Computed values

Calculations on a Zn atom (bonded to 3 O; to 4 O without the defect; 2.50 Å from the defect) at an O vacancy (charge 0; the missing O was bonded to 2 In, 1 Ga and 1 Zn; nearest metals Ga at 1.4 Å, In at 2.0 Å, Zn at 2.5 Å, In at 2.7 Å and Zn at 3.2 Å) in amorphous InGaZnO4 with r²SCAN (remark: not checked against measurements; a learned potential made the glass; with the core hole its sign may differ) yield an initial-state Zn 1s binding-energy shift (relative to its element's mean in the defect-free film) of 0.60 eV and an initial-state Zn 1s binding-energy shift (relative to the same atom without the defect) of 0.81 eV.